Computed values

## M-phase (P21/c) HfO$_2$ (-111) film with 6 layers of metal ions and vacuum on both sides, clean film with 2 Lu on the Hf sublattice and 1 O vacancy per cell (A = 44 Å²), Lu in the cation layer nearest the vacuum
one-shot HSE06 on r2SCAN+rVV10 orbitals and geometries results
remark: the same calculation in r2SCAN+rVV10 missed its lab check
segregation energy from the film's middle (negative if favorable): -0.875 eV per Lu